{"compound": "Q³ α-cristobalite SiO₂(101) surface (4.9 SiOH nm⁻²)", "system": "band of the antisymmetric N-C stretch of CH3 bonded to N (mixed with the rock of CH3 bonded to N; 2 modes per cell) at the reacting site after the step O-SiMe3* + Sn(NMe2)4 → O-Sn(NMe2)3* + SiMe3(NMe2) (earlier: SiMe3(NMe2) binds at O-H and loses NMe2 as HNMe2), A_cell = 1.6 nm²", "method": "GGA-PBEsol", "remark": "the product may have lower forms", "mean length of the stretching bonds [Å]": 1.455}
{"compound": "hydroxylated anatase TiO2(001), with 4.7 terminal OH per nm²", "system": "reaction O-Ti(NEtMe)3* + H2O → O-Ti(NEtMe)2(OH)* + HNEtMe (co-reactant's ligand exchange; following O-H* + Ti(NEtMe)4 → O-Ti(NEtMe)3* + HNEtMe; the grafted Ti is bonded to one O of the surface), 1.28 nm² cell", "method": "rev-vdW-DF2//r2SCAN+rVV10", "remark": "not checked against measurements; the starting surface has a lower form", "adsorption energy before reaction (negative if bound) [eV]": -0.29, "reaction energy (from the separated reactants to the separated products) [eV]": -0.49, "reaction energy (from the separated reactants to the adsorbed products, before desorption) [eV]": -0.77, "desorption energy of the gaseous product [eV]": 0.28}
{"compound": "reaction of [Sn(C₆H₄O₂)(OH)₂(H₂O)₂] with C₆H₆O₂ in water to give [Sn(C₆H₄O₂)₂(H₂O)₂] and 2 H₂O", "system": "ligand, in any protonation state: catecholate", "method": "PBE0-D3(BJ)/SMD//B3LYP-D4 with 12 explicit outer waters", "remark": "not checked against measurements, and ωB97M-V/SMD's mean absolute error on binding constants is 2.5 log units", "log10 of the equilibrium constant at 25 °C": 2.0}
{"compound": "F-covered Si(111)", "system": "reaction H(g) + F* → HF(g) (abstraction by a radical) at a surface Si atom, lateral cell area of 1.15 nm²", "method": "HSE06-D3(BJ)//r2SCAN+rVV10 with a ωB97M-V cluster correction", "remark": "not checked against measurements", "adsorption energy before reaction (negative if bound) [eV]": 0.02, "reaction energy (from the separated reactants to the separated products) [eV]": -0.22, "reaction energy (from the separated reactants to the adsorbed products, before desorption) [eV]": -0.46, "desorption energy of the gaseous product [eV]": 0.25}
{"compound": "amorphous InGaZnO₄ surface model (OH coverage = 6.9 nm⁻²)", "system": "band of the Ga-O stretch of O bonded to Ga, In and Zn (mixed with the Zn-O stretch of O bonded to two Ga and two Zn; one mode per cell) at the reacting site after the step O-H* + ZnEt2 → O-ZnEt* + C2H6, A_cell = 1.2 nm²", "method": "GGA-PBEsol", "remark": "such values missed their lab check in r2SCAN+rVV10; one small patch, and a learned potential made the glass; the product may have lower forms; less sure, as it couples to atoms that were held", "harmonic wavenumber [cm-1]": 501}
{"compound": "rearranged NH₂- and NH-terminated amorphous Si₃N₄ surface at an adsorbed HF coverage of 1.7 nm⁻²", "system": "A = 1.16 nm² per surface cell", "method": "HSE06//r2SCAN+rVV10", "remark": "a rebuilt layer, which a real surface needn't reach; one patch of a glass that a learned potential made; the starting surface has a lower form", "shift of the vacuum level from the unmodified surface (against the potential deep in the slab) [eV]": -0.39}
{"compound": "reaction Ni(iPr-amd)2(g) + 3 Al(C2H5)3(g) → NiAl(s) + 2 Al(iPr-amd)(C2H5)2(g) + 5 C2H4(g) + 5/2 H2(g)", "system": "iPr-amd: N,N'-diisopropylacetamidinate", "method": "optB88-vdW//rev-vdW-DF2", "remark": "this method missed its lab check, putting depositions too far uphill", "electronic reaction energy [eV]": -1.28, "reaction free energy with each gas at 1 bar (200 °C) [eV]": -5.25, "reaction free energy with each gas at 1 bar (300 °C) [eV]": -5.94, "reaction free energy with each gas at 1 bar (400 °C) [eV]": -6.62}
{"compound": "4H-SiC", "system": "chlorine–hydrogen complex (Cl(C)–Hᵢ), quasi-cubic (k) C site, total magnetic moment 1 μB for q = +1 and 0 μB for q = 0, metastable configuration for q = 0", "method": "DD-r2SCAN + one-dimensional multiphonon theory with HSE06 coupling", "remark": "depends on the cell's size; near or past the s-wave limit, so it only shows fast capture; such values missed their lab check badly, and real capture can be far faster", "direct multiphonon capture cross-section at 300 K (electron capture at charge +1) [cm²]": 1e-13}
{"compound": "a free-standing (101) film of 10 cation layers cut from rutile (P42/mnm) GeO2", "system": "bare", "method": "r2SCAN+rVV10", "remark": "this method missed its lab check", "change from the bulk in the spacing between cation layers 1 and 2 (counted from the surface, mean of both faces) [%]": -0.3, "change from the bulk in the spacing between cation layers 2 and 3 (counted from the surface, mean of both faces) [%]": 0.4, "change from the bulk in the spacing between cation layers 3 and 4 (counted from the surface, mean of both faces) [%]": -0.1, "change from the bulk in the spacing between cation layers 4 and 5 (counted from the surface, mean of both faces) [%]": 0.0, "change from the bulk in the spacing between cation layers 5 and 6 (counted from the surface, mean of both faces) [%]": 0.0}
{"compound": "As dangling bond (backed by two Ga) with Se in place of the As near the interface of Al2O3 on As-terminated GaAs(001)", "system": "0.7 Å into the GaAs from its upper (001) interface with Al₂O₃, arsenic-terminated (interface 1)", "method": "TASK", "remark": "one site in one model; one charge is only metastable; the same calculation in HSE06 missed its lab check", "transition level above valence band of GaAs (+2/0) [eV]": -0.44}
{"compound": "*MoOCl₃ → *MoOCl₂ + *Cl on CH₃*-precovered Mo(110), 7.1 CH₃* nm⁻²", "system": "lateral cell area: 1.12 nm²", "method": "optB88-vdW//rev-vdW-DF2", "remark": "the same calculation in rev-vdW-DF2 missed its lab check on clean surfaces' barriers; the layer rearranges into a higher form than its reference, and a lower one may exist; the barrier may be too high, as the path starts above the reactants' lowest state; the saddle has no imaginary mode on a rigid slab; an earlier saddle may be higher", "activation barrier from the adsorbed reactant [eV]": 1.09}
{"compound": "a free-standing (110) film of 6 cation layers cut from rutile (P42/mnm) TiO2", "system": "2×1 cell, bare, doped with 2 Sc for Ti and 1 O vacancy per 38 Å² cell, dopants in the second cation layer", "method": "one-shot HSE06 on r2SCAN+rVV10 orbitals and geometries", "remark": "the same calculation in r2SCAN+rVV10 missed its lab check", "segregation energy from the film's middle (negative if favorable) [eV per Sc]": -0.228}
{"compound": "hydroxyl-terminated monoclinic HfO₂(1̄11) with 2.3 terminal and 2.3 bridged OH per nm²", "system": "band of the Hf-Cl stretch of Cl bonded to Hf (mixed with the skeletal bend at Hf bonded to two Cl and three O; 2 modes per cell) at the reacting site before the step (O)2HfCl2* + H2O → (O)2HfCl(OH)* + HCl (earlier: HfCl4 binds at O-H and loses Cl as HCl, then the grafted group loses Cl as HCl to another O-H), A_cell = 1.3 nm²", "method": "rev-vdW-DF2", "mean length of the stretching bonds [Å]": 2.352}
{"compound": "ZnMgO₂", "space_group": "#26", "system": "molybdenum interstitial defect (Moᵢ), ordered alloy, under the most favorable growth conditions for the defect, Δμ_Mo = -0.15 eV relative to the elemental phase", "method": "r2SCAN with HSE06 band edges", "remark": "a lower state may be missing; the guest may have taken a host atom's site; the host itself is unstable; the chemical potentials are unsure; an unsure finite-size correction; not checked against measurements", "formation energy with Fermi level at valence band top (charge +4) [eV]": -3.83}
{"compound": "cubic Y2O3", "space_group": "Ia-3", "system": "Fe on Y's site, charge -2, spin 3/2, on the Y site with 6 O at a mean 2.28 Å, about C1 symmetry, nucleus: Y with 6 O at 2.25 to 2.36 Å, 3.2 Å from the atom with the most spin, mean of 2 alike", "method": "HSE06", "remark": "hardly checked against measurements for such a metal; the isotropic part lacks core polarization", "principal ⁸⁹Y hyperfine value (smallest in size) [MHz]": 5.09, "principal ⁸⁹Y hyperfine value (middle in size) [MHz]": 5.18, "principal ⁸⁹Y hyperfine value (largest in size) [MHz]": 6.93}
{"compound": "a-InGaO (In:Ga = 1:5)", "system": "O atom (bonded to 3 Ga; 3.29 Å from the defect) at an O vacancy holding one H (charge +1; as H on metal; the missing O was bonded to 1 In and 2 Ga; nearest metals Ga at 1.8 Å, In at 2.3 Å, Ga at 3.0 Å, Ga at 3.6 Å and Ga at 3.7 Å)", "method": "HSE06 on r2SCAN geometries", "remark": "such values missed their lab check; a learned potential made the glass; includes a lasting rearrangement of the glass", "quadrupole coupling C_Q of ¹⁷O [MHz]": 5.90}
{"compound": "the gas-phase ligand exchange AlHCl2 + BH3 → AlH2Cl + BH2Cl", "method": "collision-limit rate theory on PW6B95-D3(BJ)//ωB97X-D3(BJ)", "remark": "not checked against measurements; no saddle was found, and the real rate may be far lower; the pair may be trapped as a complex", "log10 of an upper bound on the rate constant in cm³ molecule⁻¹ s⁻¹ (100 °C, high-pressure limit)": -16.5, "log10 of an upper bound on the rate constant in cm³ molecule⁻¹ s⁻¹ (200 °C, high-pressure limit)": -14.9, "log10 of an upper bound on the rate constant in cm³ molecule⁻¹ s⁻¹ (300 °C, high-pressure limit)": -13.8, "log10 of an upper bound on the rate constant in cm³ molecule⁻¹ s⁻¹ (400 °C, high-pressure limit)": -13.0}
{"compound": "gas-phase reaction MoOCl4 + SiH3OSiOSiH3 → MoO(SiCl(OSiH3)2)Cl3", "system": "second reactant: a molecular model of a twofold Si, which is a silylene; surface modeled: silica", "method": "ωB97M-V//ωB97X-D3(BJ)", "Eckart tunneling factor at the highest transition state (100 °C)": 1, "Eckart tunneling factor at the highest transition state (200 °C)": 1, "Eckart tunneling factor at the highest transition state (300 °C)": 1, "Eckart tunneling factor at the highest transition state (400 °C)": 1}
{"compound": "gaseous Y(NH2)(OiPr)2", "system": "name: amidodiisopropoxoyttrium", "method": "ωB97M-V//ωB97X-D3(BJ)", "remark": "not checked against measurements", "vertical ionization energy [eV]": 8.69, "adiabatic ionization energy [eV]": 7.94, "vertical electron affinity [eV]": 0.05, "adiabatic electron affinity [eV]": 0.30, "anion vertical detachment energy [eV]": 0.50}
{"compound": "Al(N(CH3)2)2Cl adsorbed on Al-terminated D023-ZrAl3(110)", "method": "r2SCAN+rVV10//rev-vdW-DF2", "remark": "the same calculation in rev-vdW-DF2 missed its lab check", "adsorption energy (negative if bound) [eV]": -3.19, "formation energy (against Al(s), CH4(g), NH3(g), HCl(g) and H2(g)) [eV]": -0.55}
{"compound": "zinc-blende InP", "space_group": "F-43m", "system": "Bi on In's site, charge +2, atom: In with 4 P at 2.54 to 2.62 Å, 4.2 Å from the defect", "method": "r²SCAN", "Bader charge of In (ground state) [e]": 0.82, "change in the Bader charge of In (from the perfect crystal) [e]": 0.00}
{"compound": "amorphous In-Ga-Zn oxide (In:Ga:Zn = 1:2:1)", "system": "O atom (bonded to 2 In, 1 Ga and 1 Zn at 1.95 to 2.31 Å), defect-free, quenched sample 5", "method": "r²SCAN", "remark": "such values missed their lab check; a learned potential made the glass", "quadrupole coupling C_Q of ¹⁷O [MHz]": 2.18, "field-gradient asymmetry η": 0.86}
{"compound": "monoclinic ZrO2", "space_group": "P21/c", "system": "Si on Zr's site next to Sr on Zr's site, charge -1, spin 1/2, about C1 symmetry, nucleus: Zr with 7 O at 2.03 to 2.24 Å, 2.21 Å from the atom with the most spin", "method": "r2SCAN on HSE06 geometries", "remark": "this charge is never the stable one; the isotropic part lacks core polarization; in a test radical the isotropic part was over 25% off the all-electron value", "axial ⁹¹Zr hyperfine coupling b (A∥ = a + 2b) [MHz]": 0.48}
{"compound": "reaction Al(C2H5)2(acac)* → Al(C2H5)(acac)* + C2H5* on Al-terminated Ni2Al3(10-11)", "system": "acac: acetylacetonate", "method": "r2SCAN+rVV10//rev-vdW-DF2", "remark": "the same calculation in rev-vdW-DF2 missed its lab check", "activation barrier from the adsorbed reactant [eV]": 0.22, "energy of the transition state relative to the gas-phase reactant [eV]": -2.75}